First-principles data

With r2SCAN+rVV10 with HSE06 band edges, we obtain for I4/mmm Pt2Si(101) on C2/m AlNbO4(20-1), fit 3 (remark: this method failed a lab check: a barrier's change between two metals on one substrate) a Schottky barrier Φ$_{n}$ of 2.60 eV and a Schottky barrier Φ$_{p}$ of 2.52 eV.
With r2SCAN+rVV10 with HSE06 band edges, we obtain for ScS(100) (Fm$\bar{3}$m)/SiO$_{2}$(001) (I$\bar{4}$2d), lattice match 2 (remark: this method failed a lab check: a barrier's change between two metals on one substrate) a Schottky barrier Φ$_{n}$ of 2.64 eV and a Schottky barrier Φ$_{p}$ of 5.19 eV.
Calculations on monolayer WSe$_{2}$ supported on Al(111) with r2SCAN+rVV10 with HSE06 band edges (remark: this method failed a lab check: a barrier's change between two contacts, against spectra) yield a Schottky barrier Φ$_{n}$ of 0.663 eV and a Schottky barrier Φ$_{p}$ of 1.09 eV.
Calculations on MoO$_{2}$(100) (P4$_{2}$/mnm)/Sr$_{4}$P$_{2}$O(001) (I4/mmm), lattice match 4 with r2SCAN+rVV10 with HSE06 band edges (remark: this method failed a lab check: a barrier's change between two metals on one substrate) yield a Schottky barrier Φ$_{n}$ of 1.63 eV and a Schottky barrier Φ$_{p}$ of 0.274 eV.
With r2SCAN with HSE06 band edges, we obtain for InAlP$_{2}$(001) covered by HfB$_{2}$ (remark: this method failed a lab check: a barrier's change between two contacts on one III–V crystal; this method failed a lab check: a barrier's change between two nitrides or other such compounds on Si or Ge) a Schottky barrier Φ$_{n}$ of 0.792 eV and a Schottky barrier Φ$_{p}$ of 1.44 eV.
Calculations on CdS(10$\bar{1}$0) covered by La with r2SCAN with HSE06 band edges (remark: this method failed a lab check: a barrier's change between two contacts on one III–V crystal; this method failed a lab check: a barrier's change between two nitrides or other such compounds on Si or Ge) yield a Schottky barrier Φ$_{n}$ of -0.225 eV and a Schottky barrier Φ$_{p}$ of 2.39 eV.
Calculations on quartz-type SiO$_{2}$(0001) covered by W(110) with r2SCAN+rVV10 with HSE06 band edges yield a Schottky barrier Φ$_{n}$ of 2.48 eV. As measured, W on SiO2 (amorphous) has a Schottky barrier for electrons of 3.6 eV (film, 300 K, photoelectric threshold, metal into oxide, internal photoemission).
With r2SCAN+rVV10 with HSE06 band edges, we obtain for TiAlN$_{2}$(110) (P4/mmm) [rock salt (100)]/Sb$_{2}$Se$_{3}$(101) (Pnma), lattice match 2 (remark: this method failed a lab check: a barrier's change between two metals on one substrate) a Schottky barrier Φ$_{n}$ of -0.0619 eV and a Schottky barrier Φ$_{p}$ of 1.40 eV.
With r2SCAN+rVV10 with HSE06 band edges, we obtain for Cu(111) (Fm$\bar{3}$m)/Mg$_{4}$Ta$_{2}$O$_{9}$(0001) (P$\bar{3}$c1) (remark: this method failed a lab check: a barrier's change between two metals on one substrate) a Schottky barrier Φ$_{n}$ of 2.92 eV and a Schottky barrier Φ$_{p}$ of 2.97 eV.
Calculations on Ag(110) (Fm$\bar{3}$m)/SrZrO$_{3}$(010) (Pnma), lattice match 4 with r2SCAN+rVV10 with HSE06 band edges (remark: this method failed a lab check: a barrier's change between two metals on one substrate) yield a Schottky barrier Φ$_{n}$ of 1.85 eV and a Schottky barrier Φ$_{p}$ of 3.45 eV.
Calculations on P63/mmc TaS2(0001) on I-42m Cu2CdSnS4(001) with r2SCAN+rVV10 with HSE06 band edges (remark: this method failed a lab check: a barrier's change between two metals on one substrate) yield a Schottky barrier Φ$_{n}$ of 0.591 eV and a Schottky barrier Φ$_{p}$ of 0.479 eV.
With r2SCAN+rVV10 with HSE06 band edges, we obtain for P63/mmc Zr(0001) on Pbcn CaNb2O6(100), fit 2 (remark: this method failed a lab check: a barrier's change between two metals on one substrate) a Schottky barrier Φ$_{n}$ of 0.805 eV and a Schottky barrier Φ$_{p}$ of 4.48 eV.